1. bixbyite indium oxide (Ia-3), vanadium substituting for In, q = +1, S = 1/2, 6-fold coordinated In site with a mean O–In distance of 2.19 Å, approximate C2 symmetry: PBEsol on HSE06 geometries net spin on all the In atoms 0.09 electrons, net spin on all the O atoms 0.08 electrons, net spin on all the V atoms 0.84 electrons